Compound  Symmetry  System  Theory  Remark  Result
Ga2AsBi  No. 160  -  LDA  -  average volume per atom 26.3 Å^3/atom
ordered In0.5AlGa0.5O3  No. 8  -  HSE06  -  theoretical density 5.149 g/cm^3; avg. NN distance r_NN 1.843 angstrom; a-axis lattice constant 12.35 angstrom; b-axis length 3.068 angstrom; c 5.840 angstrom; interaxial angle β in the conventional cell 102.9 deg
ordered CrS1.5Se0.5  No. 156  at 4 GPa  PET-MAD-S 1.6+D3(BJ) (machine-learned potential)  -  average volume per atom 15.5 Å^3/atom
PdRh2Zn  No. 119  -  HSE06  -  N(E) within ~0.2 eV of E_F 0.446 states/eV per atom; average v_F 3.412 10⁵ m/s
AuGaSe2O8  No. 12  -  r2SCAN+D4  -  formation energy per atom -0.80 eV per atom
InAsO4  C2221  -  LDA  -  relative permittivity ε_r (electronic contribution, averaged over directions) 3.408; zero-frequency electronic refractive index (directional average) 1.846
BaFe2PAs  No. 42  -  r2SCAN-L  -  average volume per atom 18.7 Å^3/atom
CuCN  R3m  on the lattice of AgCN  GW (G0W0 from r2SCAN)  -  theoretical energy band gap 4.84 eV
Co2Cu5Ni  No. 10  -  r2SCAN  -  average volume per atom 11.2 Å^3/atom
WZ InP  -  strained +1.5% in shear between [11-20] and [0001]  PBEsol  -  lowest optical-branch frequency at the BZ center (negative for an imaginary mode) 50.20 1/cm
Ba3MgO  No. 221  under biaxial strain of +1% in the (001) plane  HSE06  -  theoretical energy band gap 0.00 eV
SrCuO6I  No. 149  +1.5% uniaxial strain parallel to [1-100]  r2SCAN  doubtful: two programs disagree under PBEsol  magnetization M 0.22 μB per atom
AgGa2AsSe2  No. 119  -  LDA  -  bulk modulus 68 GPa
β-Sn  No. 141  -1.2% uniaxial strain parallel to [100]  PET-OMat-S (machine-learned potential)  -  energy relative to the unstrained structure 0.108 meV per atom; uniaxial stress σ (positive in tension) -0.120 GPa
CrMoSi3C5  No. 160  -  PBEsol  without LO-TO splitting  highest optical phonon frequency at Γ 803 1/cm
GdPdZn2Al  No. 44  -  BEEF-vdW  -  formation energy per atom -0.51 eV per atom
SnPb3Cl8  No. 8  -  SevenNet-l3i5 (machine-learned potential)  -  bulk modulus 16 GPa
α-TiAu  -  -  PBEsol  -  formation energy per atom -0.48 eV per atom
Cd3SSe2  No. 36  -  PET-OMat-S+D3(BJ) (machine-learned potential)  -  mean phonon thermal conductivity κ_ph at a temperature of 300 K 5.368 W/m-K; Tr(κ_L)/3 at room temperature with zero isotopic mass variance 5.521 W/m-K
orthorhombic CsPbBr3  -  ε = +1.6% along [001], all other strain components zero  r2SCAN  -  energy relative to the unstrained structure 0.708 meV per atom; uniaxial stress σ (positive in tension) 0.354 GPa
Ag2ZnSiSe4  I-42m  on the lattice of Ag2ZnSiS4  r2SCAN+D3(BJ)-ATM  -  lowest optical-branch frequency at the BZ center (negative for an imaginary mode) -32.39 1/cm; relative permittivity ε_r (electronic contribution, averaged over directions) 7.310; zero-frequency electronic refractive index (directional average) 2.704
LaZrCo2Pb2  No. 164  -  r2SCAN  -  lowest optical-branch frequency at the BZ center (negative for an imaginary mode) 87.97 1/cm
Cu2TeI3Br3  No. 1  -  PET-OMat-S+D3(BJ) (machine-learned potential)  -  formation energy per atom -0.46 eV per atom
KIn4  No. 139  -  HSE06  without LO-TO splitting  highest optical phonon frequency at Γ 163 1/cm
Al2InP3  P6322  -3.6% biaxial strain in the (10-10) plane  LDA  without LO-TO splitting  highest optical phonon frequency at Γ 390 1/cm
Al2SnSi3O11  No. 1  -  SCAN+rVV10  -  harmonic average of the effective mass of holes over crystal directions 3.644 m_e
ordered Sr2.5Ca0.5Ag2Zn  No. 12  at 8 GPa  r2SCAN+D4  -  N(E) within ~0.4 eV of E_F 0.641 states/eV per atom
KIrS2  R3m  +3% uniaxial strain along [0001], other dimensions held  PET-OMAD-S+D3(BJ) (machine-learned potential)  -  lowest optical-branch frequency at the BZ center (negative for an imaginary mode) 106.9 1/cm
W6AlGa2C3  No. 8  -  SevenNet-0 (machine-learned potential)  -  polycrystalline transverse sound velocity 1.910 km/s; θ_D from elastic constants 270.6 K
Zr3C2  No. 164  -  HSE06  -  average volume per atom 15.5 Å^3/atom
Nb5Si  No. 65  same cell size and shape as Nb5Ga  r2SCAN  -  theoretical energy band gap 0.00 eV
Ga4Al3N3Sb4  No. 160  -  PBEsol  -  single-crystal elastic constant C44 13.12 GPa; Poisson's ratio (Voigt–Reuss–Hill average) 0.397; isotropic aggregate V_P 3.760 km/s; polycrystalline transverse sound velocity 1.551 km/s; θ_D from elastic constants 192.7 K